First-principles data

crystal; space group; functional; ω_p [eV]; rms band velocity at the Fermi level [×10⁵ m/s]; ρλ [×10⁻¹⁶ Ω m²]; min. plasma freq. [eV]; maximum plasma frequency [eV]; ρ × λ (best axis) [×10⁻¹⁶ Ω m²]
In₂ZnPd₂Mg₅; P4/mbm, tetragonal; DFT-r2SCAN; 5.60; 8.92; 15.3; 4.12; 7.74; 8.92